Computed values

1. gaseous BMe(NH2)2, name: diamino(methyl)borane: binary-encounter-Bethe (BEB) theory on Hartree-Fock orbitals with an ωB97M-V threshold (remark: this method missed its lab check) total electron-impact ionization cross section at the peak 9.87 Å²
2. hydroxylated (001) surface of anatase TiO2 with 4.7 terminal OH groups per nm², adsorbed product of the step OH* + HCOOH → O2CH* + H2O, coverage 0.78 per nm²: r2SCAN on r2SCAN+rVV10 geometries (remark: the real surface's full reconstruction is left out; the product may have lower forms) change in vacuum level on adsorption (after minus before) -0.49 eV
3. 4H-silicon carbide, (Cl(C) + H(i)) complex, on the hexagonal site of C, net spin 0 μB at charge 0 and 1 μB at charge -1: HISS (remark: a lower electronic state was found; depends on the cell's size; such values missed their lab check) optical ionization energy (vertical) for electron detrapping from charge -1 1.07 eV, vertical luminescence energy for valence-band hole capture, initial defect charge -1 2.61 eV
4. Hf0.5Zr0.5O2:(La,W) in the polar Pca2₁ phase, on 12.5% and 6.25% of cation sites respectively, stress-free, one quasi-random Hf13Zr13La4W2O64 cell, uniform polarization reversal through the tetragonal structure: DFT-LDA (remark: not checked against measurements) ferroelectric switching barrier 15.5 meV per formula unit, energy of the switched state relative to the initial state, with the dopant sites unchanged -0.9 meV per formula unit, spontaneous polarisation along c, taken as half the switched charge 47.7 μC/cm2